* GaSb: PBE+D3(BJ) bulk modulus K 49 GPa; vs experimental value: bulk modulus 57 GPa (zincblende)
* trigonal GeZr2O6 in #164: MACE-MPA-0 (machine-learned potential) bulk modulus K 218 GPa
* rhombohedral ZnSiO3 in #155: rigid-ion Morse (force field) bulk modulus K 220 GPa; vs experimental value: ZnSiO3 (high-pressure P21/c clinopyroxene): bulk modulus 68 GPa (K0 of high-pressure phase)
* GaScAl2N4 in R-3m: PET-OMat-S (machine-learned potential) bulk modulus K 219 GPa